{"compound": "monoclinic Ga2O3", "system": "complex formed by a Fe substitutional on Ga and a Zn substitutional on Ga, charge +1, spin 3/2, on the Ga site with 4 O at a mean 1.84 Å and the Ga site with 6 O at a mean 2.00 Å, about C1 symmetry, nucleus: Zn with 4 O at 1.88 to 2.07 Å, part of the defect, 3.43 Å from the atom with the most spin", "method": "HSE", "remark": "the ground state is unsure; the isotropic part lacks core polarization", "isotropic hyperfine coupling constant of ⁶⁷Zn [MHz]": -0.32, "Zn-67 anisotropic HFCC A_dip (A∥ = A_iso + 2A_dip) [MHz]": 0.45}
{"compound": "N/H anion-site codoped P21/c monoclinic HfO2 at 3.12% and 3.12% of anion sites respectively", "system": "relaxed lattice, Hf32O60N2H2 simulation cell", "method": "GGA-PBEsol", "remark": "not checked against measurements", "shortest pseudocubic lattice parameter [angstrom]": 5.107, "length of the middle pseudocubic axis [angstrom]": 5.166, "longest pseudocubic lattice parameter [angstrom]": 5.279}